Simulation summary

1. C₃₆H₂₈CuN₂O₂ in P1̄, #2: r2SCAN+rVV10 shifted to the HSE06 gap static refractive index n(0) 1.89, ε∞ 3.57, n at 589 nm 1.98, long-wavelength birefringence 0.498, birefringence (λ = 589 nm) 0.617, Abbe value 11
2. Fe₂HfGe in Fm3̄m, #225: r2SCAN shifted to the HSE06 gap static refractive index n(0) 4.37, ε∞ 19.1, n at 589 nm 5.45, lowest photon energy with direct absorption coefficient α_dir ≥ 1 μm⁻¹ 1.65 eV, calculated excess of the optical onset over the energy gap 0.91 eV, lowest photon energy with direct absorption coefficient α_dir ≥ 10 μm⁻¹ 2.17 eV
3. YBi₂O₄At in P4/mmm, #123: r2SCAN shifted to the HSE06 gap static refractive index n(0) 2.55, ε∞ 6.51, n at 589 nm 2.83, long-wavelength birefringence 0.126, birefringence (λ = 589 nm) 0.265, lowest photon energy with direct absorption coefficient α_dir ≥ 1 μm⁻¹ 1.88 eV
4. Rb₂Pa(IO₃)₆ in R3̄, #148: r2SCAN shifted to the HSE06 gap static refractive index n(0) 1.88, ε∞ 3.55, n at 589 nm 1.93, long-wavelength birefringence 0.081, birefringence (λ = 589 nm) 0.073, lowest photon energy with direct absorption coefficient α_dir ≥ 1 μm⁻¹ 5.02 eV
5. Rb₂LiNp₃O₁₂ in R3̄m, #166: r2SCAN shifted to the HSE06 gap with spin–orbit coupling static refractive index n(0) 2.07, ε∞ 4.29, n at 589 nm 2.21, long-wavelength birefringence 0.149, birefringence (λ = 589 nm) 0.270, lowest photon energy with direct absorption coefficient α_dir ≥ 1 μm⁻¹ 2.59 eV
6. K6NiBr8 in Fm-3m: r2SCAN+U+rVV10 shifted to the HSE06 gap static refractive index n(0) 1.63, ε∞ 2.65, n at 589 nm 1.66, Abbe value 32, lowest photon energy with direct absorption coefficient α_dir ≥ 1 μm⁻¹ 4.29 eV, calculated excess of the optical onset over the energy gap 0.36 eV
7. Rb₅Tl₃O in Cmcm, #63: r2SCAN shifted to the HSE06 gap with spin–orbit coupling static refractive index n(0) 3.66, ε∞ 13.4, n at 589 nm 2.51, long-wavelength birefringence 0.928, birefringence (λ = 589 nm) 0.439, lowest photon energy with direct absorption coefficient α_dir ≥ 1 μm⁻¹ 0.63 eV
8. AgSnSbSe3 in P21/m: r2SCAN+rVV10 shifted to the HSE06 gap static refractive index n(0) 4.12, ε∞ 17.0, n at 589 nm 4.97, long-wavelength birefringence 0.780, birefringence (λ = 589 nm) 1.706, lowest photon energy with direct absorption coefficient α_dir ≥ 1 μm⁻¹ 1.14 eV
9. RbSeS4 in P-1: r2SCAN+rVV10 shifted to the HSE06 gap static refractive index n(0) 2.37, ε∞ 5.61, n at 589 nm 2.76, long-wavelength birefringence 0.554, birefringence (λ = 589 nm) 0.959, lowest photon energy with direct absorption coefficient α_dir ≥ 1 μm⁻¹ 1.92 eV
10. NiRuF₆ in R3̄, #148: r2SCAN+U shifted to the HSE06 gap static refractive index n(0) 1.73, ε∞ 2.99, n at 589 nm 1.77, long-wavelength birefringence 0.032, birefringence (λ = 589 nm) 0.039, lowest photon energy with direct absorption coefficient α_dir ≥ 1 μm⁻¹ 2.50 eV
11. Rb2LiYbCl6 in Fm-3m: r2SCAN+rVV10 shifted to the HSE06 gap static refractive index n(0) 1.64, ε∞ 2.71, n at 589 nm 1.67, Abbe value 33, lowest photon energy with direct absorption coefficient α_dir ≥ 1 μm⁻¹ 3.57 eV, calculated excess of the optical onset over the energy gap 0.03 eV
12. PdSeO3 in Pnma: r2SCAN shifted to the HSE06 gap static refractive index n(0) 2.26, ε∞ 5.10, n at 589 nm 2.38, long-wavelength birefringence 0.302, birefringence (λ = 589 nm) 0.362, Abbe value 13